Calculated properties

- Ru3Ga (space group P63/mmc), (0001) surface, 6.5 Å film: RPBE work function φ 4.59 eV
- SnSi5C2 (space group No. 8), (010) surface plane, slab thickness = 8.9 Å: DFT-PBE work function φ 4.73 eV
- NiPdGe2 (space group No. 31), (010) surface plane, slab thickness = 5.6 Å: DFT-PBEsol work function φ 4.56 eV
- PdAl, (110) film, about 9 Å thick, with Ti for the outermost Al: DFT-PBE work function φ 4.06 eV
- In2PAs, (11-20)-oriented film, slab thickness ca. 10 Å, Miller indices {110} in the underlying cubic lattice, Al substitution at the outermost In positions: DFT-PBEsol work function φ 4.75 eV
- MoWO6, Ta_W center in a sheet, site fraction 1/4: DFT-PBEsol (remark: doubtful) work function φ 9.06 eV
- Ru2GeSi (space group No. 4), (100) surface plane, slab thickness = 9.6 Å: DFT-PBEsol work function φ 4.75 eV
- CoFeB2 (space group No. 26), (010) surface plane, slab thickness = 7.8 Å: DFT-PBEsol work function φ 4.77 eV
- CuAl2-type FeZr2, (101) surface plane, slab thickness = 8.3 Å: DFT-PBEsol work function φ 3.76 eV
- NbTaMo2 (space group Fm-3m), (110) surface, 4.5 Å film: DFT-PBEsol work function φ 4.54 eV
- Ta3MoS8, sheet: revPBE work function φ 5.85 eV
- InYN2 (space group No. 123), (110) surface plane, slab thickness = 7.2 Å: DFT (LDA) work function φ 4.13 eV
- NbWSi4, (100) film, about 8 Å thick ({001} on the underlying tetragonal axes), with As for the outermost Si: DFT (LDA) work function φ 4.95 eV
- NbTe4 (space group No. 124), (110) surface plane, slab thickness = 18.7 Å: DFT-HSE06 work function φ 3.68 eV
- HfNbS4 (space group P2/m), sheet, 4 layers: PBE+D3(BJ) work function φ 5.38 eV
- Ge2PbC3, 2D slab, with +1.2% equibiaxial strain applied in the sheet plane: MS2 (remark: doubtful) work function φ 4.23 eV
- FeNi3 (space group No. 139), (100) surface plane, slab thickness = 3.5 Å: DFT-PBE work function φ 4.71 eV
- NiAs-type SnPt, (11-20) surface plane, slab thickness = 4.1 Å: DFT-r2SCAN work function φ 4.84 eV
- YNi2Si2 (space group I4/mmm), (100) surface, 7.8 Å film: DFT-PBE work function φ 4.25 eV
- Th (space group Fm-3m), (110) surface, 5.3 Å film: DFT-PBEsol work function φ 3.20 eV [measured: Th (Fm-3m): work function = 3.4 eV (value at 0 K)]
- InScYN3 (space group No. 44), (100) surface plane, slab thickness = 5.0 Å: DFT-PBE work function φ 3.82 eV
- NiCoGeSi (space group No. 26), (010) surface plane, slab thickness = 11.5 Å: DFT-PBE work function φ 4.44 eV
- BiInZnNi (space group No. 156), (11-20) surface plane, slab thickness = 6.4 Å: DFT-PBEsol work function φ 4.44 eV
- Al2GaCo2 (space group No. 156), (11-20) surface plane, slab thickness = 4.0 Å: DFT-PBE work function φ 4.27 eV